Compound; Case; Theory; Remark; Reaction energy for filling the oxygen vacancy with ½N₂ (charge state 0 → -1, Fermi level at the CBM, negative if favorable) [eV]; Reaction energy for filling the oxygen vacancy with ½N₂ (charge state +2 → -1, Fermi level at the CBM, negative if favorable) [eV]
N_O defect in amorphous InGaZnO₄; 3-fold O site, pre-defect distances 1.85/1.86 Å to Ga and 2.11 Å to Zn; HISS; "a learned potential made the glass; not checked against measurements, and a related check on crystals missed; one site in one model"; -0.31; -1.08